Calculations on an O atom (bonded to 3 In; 3.28 Å from the defect) at interstitial H (charge -1; as a hydroxyl; nearest metals Zn at 2.4 Å, Zn at 2.4 Å, Zn at 2.5 Å, Zn at 2.5 Å and Ga at 2.6 Å) in amorphous InGaZnO4 of low density (4.75 g/cm³) with DFT-r2SCAN (remark: not checked against measurements; a learned potential made the glass; it may ionize in a larger cell; metals trap two of the electrons, and in HSE06 such forms are almost never as stable as charge +1; without the cell's charged background, about 0.2 eV higher per unit of positive charge; with the core hole its sign may differ) yield an initial-state O 1s binding-energy shift (relative to its element's mean in the defect-free film) of -0.33 eV and an initial-state O 1s binding-energy shift (relative to the same atom without the defect) of -0.36 eV.